Simulation summary

r2SCAN gives ScHf4In (Cmmm) a heat of formation of -0.15 eV atom⁻¹.
r²SCAN+rVV10 gives K6FeS4 (P6_3mc) a heat of formation of -1.19 eV atom⁻¹.
r2SCAN gives UCuAsN (P4/nmm) a heat of formation of -1.07 eV atom⁻¹.
r²SCAN+rVV10 predicts that C5H6O4S3 (C2/c) has a heat of formation of -0.49 eV atom⁻¹.